formula  space group  case  functional  remark  ΔE_f [eV]
AgAlAu4Mg2  R-3m, no. 166  neutral magnesium-on-aluminum antisite, 32-atom supercell, elemental reference states  r2SCAN+SOC  doubtful: it includes the strain energy of another functional's geometry  -0.31
Al5InN8Sc2  Pm, no. 6  neutral vacant nitrogen site (site 5 of 8), 32-atom supercell, elemental reference states  HSE06  doubtful: it includes the strain energy of another functional's geometry  2.78
Co4Hf3Zr  R-3m, no. 166  neutral vacant hafnium site (site 1 of 2), 32-atom supercell, elemental reference states  r2SCAN+rVV10  doubtful: it includes the strain energy of another functional's geometry  3.59
HfNbPtS6  P3m1  neutral Pt-on-S antisite (site 6 of 6), 36-atom cell, from the pure elements  SevenNet-0 (machine-learned potential)  doubtful: it includes the strain energy of another functional's geometry  1.68